(101) surface of α-cristobalite SiO₂ with 4.9 Q³ silanols per nm², reaction O-Ta(NMe2)2(OH)2* + H2O → O-Ta(NMe2)(OH)3* + HNMe2 (co-reactant's ligand exchange; following O-H* + Ta(NMe2)5 → O-Ta(NMe2)4* + HNMe2 and then O-Ta(NMe2)4* + H2O → O-Ta(NMe2)3(OH)* + HNMe2 and then O-Ta(NMe2)3(OH)* + H2O → O-Ta(NMe2)2(OH)2* + HNMe2; the grafted Ta is bonded to one O and one OH of the surface), simulation cell of area 1.63 nm² / r2SCAN+rVV10 / post-reaction bond distance R(Ta-O) of the newly formed bond: 1.93 angstrom / post-reaction bond distance R(H-O) of the newly formed bond: 0.98 angstrom